First-principles data

SnRuBa₂O₆ [#123] was studied in DFT-PBEsol, where its net spin moment equals 0.2 Bohr magnetons per atom.